{"formula": "HgInPS", "sg": "R3m", "case": "on the lattice of HgInPSe", "xc": "HSE", "calculated bandgap [eV]": 0.68}
{"formula": "La6GaPb2", "sg": "Amm2", "xc": "vdW-DF3-opt2", "N(E) within ~0.2 eV of EF [states/eV per atom]": 1.054}